Mg2ZnCdTe4 (space group Pm) | r²SCAN | hole mass (harmonic mean over directions) 0.396 m_e | highest zone-centre vibration of the computed cell 262.4 cm⁻¹ | energy of mixing from MgCdTe2 and MgZnTe2 in the Pmn21 structure 3.648 meV/atom
Sc$_6$AlSn (space group P4/mmm, tetragonal) | PET-OMAD-S (machine-learned potential) | lowest optical phonon at the zone centre (negative if imaginary) 109.9 cm⁻¹
Rh$_5$Pt (space group P4/mmm, tetragonal) | r²SCAN | density of states within about 0.2 eV of the Fermi level 1.348 states/eV per atom | Drude plasma energy (mean over directions) 8.817 eV | Drude plasma energy (in the basal plane) 9.021 eV | Drude plasma energy (along c) 8.392 eV | resistivity times mean free path, ρλ (mean over directions) 3.730 10⁻¹⁶ Ω m² | resistivity times mean free path, ρλ (in the basal plane) 3.529 10⁻¹⁶ Ω m²
WV$_2$B$_6$ (space group P6/mmm, hexagonal) | PET-OMAD-S (machine-learned potential) (remark: without LO-TO splitting) | highest zone-center phonon frequency 987 cm⁻¹
CaAs$_2$O$_6$ (space group C2/m, monoclinic) | HSE | formation energy -1.68 eV per atom
TiTa$_5$C$_3$ (space group R3, rhombohedral) | SG4 | density of states within about 0.2 eV of the Fermi level 0.523 states/eV per atom
Hf$_3$TiRh$_2$ (space group P4mm, tetragonal), -2.25% biaxial strain in the (001) plane, other dimensions held | r²SCAN (remark: without LO-TO splitting) | highest zone-center phonon frequency 287 cm⁻¹
SrCu$_2$O$_2$ (space group I4$_1$/amd, tetragonal), -0.8% uniaxial strain along [110] | GGA-PBEsol | lowest optical phonon at the zone centre (negative if imaginary) 50.54 cm⁻¹ | mean electronic relative permittivity 6.285 | long-wavelength refractive index (mean over directions) 2.507
MoSi2 (space group P4/mmm) | r²SCAN+SOC | density of states within about 0.2 eV of the Fermi level 0.582 states/eV per atom
SnGe$_4$C (space group P3m1, trigonal) | HSE | density of states within about 0.2 eV of the Fermi level 0.146 states/eV per atom
Y2PdTe (space group R3m) | HSE12 | density of states within about 0.2 eV of the Fermi level 0.261 states/eV per atom | mean Fermi velocity 4.917 10⁵ m/s
BaGa3Sn (space group I4mm) | HISS | theoretical band gap 0.00 eV
CdZn$_3$O$_4$ (space group R3m, rhombohedral) | r²SCAN | hole mass (harmonic mean over directions) 0.422 m_e
ScAlCl$_6$ (space group C2, monoclinic), on the lattice of YAlCl6 | DD-r²SCANH+SOC | theoretical smallest direct gap 7.025 eV
PbNb$_2$O$_6$ (space group C2/m, monoclinic), -3% biaxial strain in the (001) plane | ωB97X | theoretical band gap 8.87 eV
VWSi$_2$C$_4$ (space group P3m1, trigonal) | r²SCAN+SOC | formation energy 0.00 eV per atom
zinc-blende BeS (space group F-43m) | PBEsol+D3(BJ) | theoretical band gap 2.86 eV [experimental value: band gap 5.5 eV]
Hg$_2$Mg$_4$SeTe$_5$ (space group P3m1, trigonal), +1.6% uniaxial strain along [11-20], other dimensions held | r²SCAN | theoretical smallest direct gap 0.244 eV
RuIn$_3$ (space group P4$_2$/mnm, tetragonal), +2.4% shear strain between [001] and [110] | PET-MAD-S 1.6 (machine-learned potential) | energy relative to the unstrained cell 2.937 meV/atom | shear stress 1.726 GPa
rhombohedral ErOF | HSE | theoretical band gap 6.13 eV
Mg3VO4 (space group P2/c) | r²SCAN | largest spin moment on one atom 2.291 μB
Y$_6$InSnC$_2$ (space group Fm$\bar{3}$m, cubic), on the lattice of Y6SnGeC2 | MACE-MPA-0 (machine-learned potential) (remark: without LO-TO splitting) | highest zone-center phonon frequency 464 cm⁻¹
YSc$_2$InN$_4$ (space group P4/mmm, tetragonal), +2% biaxial strain in the (001) plane, other dimensions held | MACE-MPA-0 (machine-learned potential) | energy relative to the unstrained cell 12.83 meV/atom | mean in-plane stress, positive in tension 7.591 GPa
YAgSn (space group F$\bar{4}$3m, cubic) | PET-OMat-S (machine-learned potential) | shear modulus (Hill average) 32.33 GPa | Young's modulus (Hill average) 83.72 GPa | elastic constant C11 102.0 GPa | elastic constant C12 51.03 GPa | elastic constant C44 37.88 GPa | Poisson's ratio (Hill average) 0.295